[DFT (r2SCAN)] monoclinic Li₄IrO₄ (Cm, #8): calculated band gap = 0.00 eV
[DFT (PBE)] hexagonal Sb₂O₃ (P6₃, #173): calculated band gap = 3.60 eV; vs measured: Sb2O3 (senarmontite, Fd-3m): band gap 4.2 eV
[DFT (r2SCAN)] monoclinic Gd₃Mg₅Tl₄ (P2/m, #10): calculated band gap = 0.00 eV
[hybrid DFT (HSE06)] cubic Zn₃As₂ (Pn-3m, #224): calculated band gap = 0.00 eV; vs measured: Zn3As2 (tetragonal): band gap 0.93 eV (300 K)
[DFT (r2SCAN)] hexagonal ThGe₂O₆ (P6₃/mcm, #193): calculated band gap = 4.92 eV
[hybrid DFT (HSE06)] RbLu2F7 (P63/m): calculated band gap = 9.17 eV
[r²SCAN+rVV10] tetragonal Cr₂OSe₂ (I4/mmm, #139): calculated band gap = 0.49 eV
[hybrid DFT (HSE06)] orthorhombic ZrSeS₂ (Pnma, #62): calculated band gap = 1.84 eV
[hybrid DFT (HSE06)] rhombohedral NaDyS₂ (R-3m, #166) (remark: 4f levels left out): calculated band gap = 3.12 eV
[r²SCAN+U] orthorhombic Li₄FeAuCl₈ (Cmmm, #65): calculated band gap = 1.43 eV
[hybrid DFT (HSE06)] rhombohedral C₄Cl₆ (R-3, #148): calculated band gap = 5.62 eV
[r²SCAN+U] monoclinic LiV₂O₅ (C2/m, #12): calculated band gap = 0.51 eV
[DFT (r2SCAN)] monoclinic NaY(PO₄)F (C2/m, #12): calculated band gap = 6.43 eV
[GW (G₀W₀@r²SCAN)] hexagonal Na₅LiSb₂ (P-6m2, #187), start: r²SCAN: calculated band gap = 1.63 eV
[hybrid DFT (HSE06)] Li2ZrBr4Cl2 (C2/c): calculated band gap = 4.14 eV
[DFT (r2SCAN)] tetragonal CaRhSi (P4/nmm, #129): calculated band gap = 0.00 eV
[hybrid DFT (HSE06)] tetragonal RbAgCl₄ (I4/mcm, #140): calculated band gap = 1.89 eV
[DD-r²SCANH with spin-orbit coupling] monoclinic Na₃Au₂O₄F (C2/m, #12): calculated band gap = 4.20 eV
[DD-RSH-CAM with spin-orbit coupling] monoclinic NaCaGaN₂ (P2/m, #10): calculated band gap = 1.98 eV
[DFT (r2SCAN)] fcc Li: calculated band gap = 0.00 eV; vs measured: Li (phase not stated): band gap 0 eV (a metal, no gap)
[hybrid DFT (HSE06)] orthorhombic BaAl₂NF₅ (Immm, #71): calculated band gap = 2.67 eV
[DFT (PBE)] monoclinic Na₂TiS₃ (C2/m, #12): calculated band gap = 1.10 eV
[r²SCAN+U+rVV10] hexagonal Mn₂Ge₃O₈ (P6₃mc, #186): calculated band gap = 1.55 eV
[r²SCAN+rVV10] tetragonal GdTe₂O₅Cl (P4/mmm, #123): calculated band gap = 0.85 eV